r2SCAN gives SnScTe (P4/nmm) (under 1 GPa) a lowest optical phonon at the zone centre (negative if imaginary) of 41.06 cm⁻¹.

HISS predicts that GaZnHfMg (Pmmm) (fixed MgTiZnGa cell) has a lowest optical phonon at the zone centre (negative if imaginary) of 140.3 cm⁻¹.

HSE06 predicts that CoNb$_2$ (I4/mcm) (-1.5% biaxial strain parallel to (110)) has a lowest optical phonon at the zone centre (negative if imaginary) of 119.0 cm⁻¹.

PBEsol predicts that AgAlTe2 (I-42d) has a lowest optical phonon at the zone centre (negative if imaginary) of 31.77 cm⁻¹.

PBEsol gives BiTlAg$_2$Cl$_6$ (R3) (+3% biaxial strain parallel to (0001)) a lowest optical phonon at the zone centre (negative if imaginary) of 32.64 cm⁻¹, a mean electronic relative permittivity of 4.506, a long-wavelength refractive index (mean over directions) of 2.123 and a birefringence (extraordinary less ordinary index) of -0.100.

LDA predicts that Al$_2$Ca$_2$Se$_5$ (P$\bar{3}$m1) has a lowest optical phonon at the zone centre (negative if imaginary) of 37.26 cm⁻¹.

PET-OMat-S (machine-learned potential) predicts that Al$_6$HfY (P$\bar{6}$m2) has a lowest optical phonon at the zone centre (negative if imaginary) of 102.1 cm⁻¹.

PBEsol gives Mg$_4$RbP$_2$As (P4/mmm) a lowest optical phonon at the zone centre (negative if imaginary) of 33.66 cm⁻¹, a mean electronic relative permittivity of 6.959, a mean lattice thermal conductivity at 300 K of 1.938 W/(m K), a lattice thermal conductivity across the c axis at 300 K of 2.665 W/(m K), a lattice thermal conductivity along the c axis at 300 K of 0.483 W/(m K) and a mean lattice thermal conductivity at 300 K with a single isotope of each element of 1.983 W/(m K).

LDA gives Mo$_2$V$_3$ (R$\bar{3}$m) a lowest optical phonon at the zone centre (negative if imaginary) of 211.4 cm⁻¹.

PBEsol gives CuRuO$_3$ (Pmmm) a lowest optical phonon at the zone centre (negative if imaginary) of 96.79 cm⁻¹.

PET-MAD-S 1.6 (machine-learned potential) predicts that Al$_2$GaInSb$_2$As$_2$ (Cm) ([010] axis strained by +3.6%, remaining dimensions unchanged) has a lowest optical phonon at the zone centre (negative if imaginary) of 45.21 cm⁻¹.

PET-OMAD-S (machine-learned potential) predicts that GaZn$_2$SrGe (I4mm) has a lowest optical phonon at the zone centre (negative if imaginary) of 56.72 cm⁻¹.

SevenNet-0 (machine-learned potential) gives Al$_3$Ga$_2$O$_8$ (C2/m) (-2% biaxial strain parallel to (010)) a lowest optical phonon at the zone centre (negative if imaginary) of 142.1 cm⁻¹.

vdW-DF-cx predicts that IrZrGe (P$\bar{6}$m2) has a lowest optical phonon at the zone centre (negative if imaginary) of 113.1 cm⁻¹.

PBEsol gives Cu$_4$BaAs$_2$ (Cmmm) a lowest optical phonon at the zone centre (negative if imaginary) of 33.07 cm⁻¹.

HISS+SOC gives AlMgCu$_6$ (Fm$\bar{3}$m) a lowest optical phonon at the zone centre (negative if imaginary) of 84.64 cm⁻¹.

PET-OMAD-S (machine-learned potential) predicts that Zn$_2$GaZr (I4/mmm) has a lowest optical phonon at the zone centre (negative if imaginary) of 18.80 cm⁻¹.

PBEsol gives Ga$_3$InAs$_2$Sb$_2$ (R3m) a lowest optical phonon at the zone centre (negative if imaginary) of 29.12 cm⁻¹.

PBEsol predicts that Al$_4$Sc$_5$Y (P4/mmm) has a lowest optical phonon at the zone centre (negative if imaginary) of 82.96 cm⁻¹, a resistivity from phonons at 300 K (in the basal plane) of 81.70 μΩ cm, a resistivity from phonons at 300 K (along c) of 136.4 μΩ cm, an electron-phonon coupling constant λ of 0.739 and an electrons' mean free path at 300 K of 3.438 nm.

SevenNet-l3i5 (machine-learned potential) gives V4C2PS (P-6m2) a lowest optical phonon at the zone centre (negative if imaginary) of 102.9 cm⁻¹.

HSE06 gives strontium gallate (SrGa$_2$O$_4$) (P2$_1$) a lowest optical phonon at the zone centre (negative if imaginary) of 64.42 cm⁻¹.

HSE06 predicts that dicalcium cuprate (Ca$_2$CuO$_3$) (Immm) has a lowest optical phonon at the zone centre (negative if imaginary) of 162.3 cm⁻¹.

r²SCAN+D3(BJ) gives LaHI$_2$ (R3m) a lowest optical phonon at the zone centre (negative if imaginary) of 71.68 cm⁻¹.

CHGNet 0.3.0 (machine-learned potential) gives GaInBa$_6$O$_{10}$ (I$\bar{4}$2m) a lowest optical phonon at the zone centre (negative if imaginary) of -71.63 cm⁻¹.

PBEsol gives L12 Pt$_3$V (uniaxial strain ε = -1.5% along [001]) a lowest optical phonon at the zone centre (negative if imaginary) of 111.2 cm⁻¹.

MACE-MPA-0 (machine-learned potential) gives In$_2$LaGe$_2$ (P$\bar{3}$m1) a lowest optical phonon at the zone centre (negative if imaginary) of 60.68 cm⁻¹.

PET-OMAD-S (machine-learned potential) predicts that MgCaRb$_2$Sb$_2$ (P$\bar{4}$m2) has a lowest optical phonon at the zone centre (negative if imaginary) of 58.37 cm⁻¹, a mean lattice thermal conductivity at 300 K of 1.320 W/(m K), a lattice thermal conductivity across the c axis at 300 K of 1.512 W/(m K), a lattice thermal conductivity along the c axis at 300 K of 0.936 W/(m K) and a mean lattice thermal conductivity at 300 K with a single isotope of each element of 1.334 W/(m K).

PBEsol predicts that tricalcium tungstate (Ca$_3$WO$_6$) (P2$_1$/c) (+2.25% [100]/[010] shear strain) has a lowest optical phonon at the zone centre (negative if imaginary) of 68.13 cm⁻¹, a mean electronic relative permittivity of 4.425 and a long-wavelength refractive index (mean over directions) of 2.104.

PBEsol gives Sn$_3$Zn$_4$GeN$_8$ (P1) (under 15 GPa) a lowest optical phonon at the zone centre (negative if imaginary) of 92.58 cm⁻¹.

r2SCAN gives Ru$_2$MoNb$_3$ (Cmmm) (-1.5% biaxial strain parallel to (001)) a lowest optical phonon at the zone centre (negative if imaginary) of 123.4 cm⁻¹.

r2SCAN gives Ag$_2$Al$_2$Se$_3$S (Cm) (under 2 GPa) a lowest optical phonon at the zone centre (negative if imaginary) of 24.11 cm⁻¹, a mean electronic relative permittivity of 7.930 and a long-wavelength refractive index (mean over directions) of 2.816.

PET-OMat-S (machine-learned potential) gives Ta2Mo2CN (Imm2) a lowest optical phonon at the zone centre (negative if imaginary) of 101.0 cm⁻¹.